First-principles data

When neutral Hf<sub>Ti</sub> in a sheet of Hf<sub>2</sub>Se<sub>6</sub>Ti (36 atoms per supercell) is calculated with DFT-PBEsol, the DOS within ~0.4 eV of E<sub>F</sub> is 0.248 states/eV per atom.

We ran DFT-PBEsol on Ni substituting for Au (site 5 of 6) in LaAu10Ag2 (space group P-1) (1 in 20) and found that its substitutional energy is 0.82 eV.